Task: estimate the r2SCAN-D4//ωB97X-D3(BJ) result for gaseous HfMe⁺ (singlet, cation of: methylhafnium).
Answer: ΔE_elec(triplet − singlet) 0.13 eV